Calculated properties

Formula, Case, Theory, Remark, Shift of the metal/oxide barrier for electrons (positive toward higher effective work function) [eV]
Sr on Al's site in a stack of amorphous Al2O3 between Mo(110) electrodes with 6.2 more O per nm², "2.4 Å from the electrode's outer plane at interface 1, at a site bonded to 5 O, 8.9×10¹³ per cm²", LAK, one site in one model; only its sign was checked against measurements, 0.33
Al on Ti's site in a stack of amorphous ZrO2 between TiN(001) electrodes with 5.2 more O per nm², "in the electrode's outer plane at interface 1, at a site bonded to 5 N + 1 O, 8.6×10¹³ per cm²", HSE06, one site in one model; another form of the defect shifts it differently; only its sign was checked against measurements, 0.04